Calculated properties

Formula & Symmetry & System & Method & Remark & Result \\
\hline
ordered Mg$_{0.5}$Zn$_{0.5}$O & Pmc2$_{1}$ & Ag substitutional on Mg, an ordered alloy & hybrid DFT (HSE06) & - & 300 K emission peak width (FWHM) for capture of a CBM electron by the 0 charge state 0.63 eV \\
initially bare amorphous HfO2, then modified (O replaced by 2 F: 5.0 per nm²) & - & recoil ejection of HfF5 from the surface, kick along the outward normal to the group HfF5 as a whole with ligands that it shared with its neighbours, which has 1 Hf-F and 4 F-Hf bonds to the surface and whose Hf lies 1.87 Å below the highest atom, 1.19 nm² cell at 0 K & RPBE on r2SCAN geometries & not checked against measurements; a learned potential made the glass & energy required to fully detach neutral HfF$_{5}$ without re-optimisation of either fragment 10.28 eV \\
gaseous MnCl(CO) & - & name: carbonylchloromanganese & binary-encounter-Bethe (BEB) theory on G0W0 levels//ωB97X-D3(BJ) & not checked against measurements & ⟨σ$_{ion}$ v⟩ for Maxwellian electrons at kT_e = 2 eV 3.6e-16 m³/s; ⟨σ$_{ion}$ v⟩ for Maxwellian electrons at kT_e = 3 eV 2.5e-15 m³/s; ⟨σ$_{ion}$ v⟩ for Maxwellian electrons at kT_e = 5 eV 1.4e-14 m³/s; ⟨σ$_{ion}$ v⟩ for Maxwellian electrons at kT_e = 10 eV 7.1e-14 m³/s \\
amorphous InGaZnO4 of low density (4.75 g/cm³) & - & Ga atom (neighbours O at 1.81, 1.86, 1.87 and 1.88 Å; nearest metal Zn at 3.00 Å; 4.55 Å from the defect) at an O vacancy (charge +1; the missing O was bonded to 2 In and 1 Zn; nearest metals In at 2.1 Å, Zn at 2.4 Å, Zn at 2.8 Å, Zn at 3.7 Å and Ga at 4.0 Å) & HSE06 on r2SCAN geometries & not checked against measurements; a learned potential made the glass; this method's Ga and In couplings were 30 to 70% too small in two measured radicals; the isotropic part lacks core polarization; this form is never the stable one in HSE06 & a$_{iso}$ for ⁶⁹Ga 80.1 MHz; principal value of A(⁶⁹Ga) with the smallest magnitude 75.5 MHz; intermediate-magnitude principal value of the ⁶⁹Ga hyperfine tensor 75.9 MHz; largest-magnitude principal value of the ⁶⁹Ga hyperfine tensor 88.9 MHz \\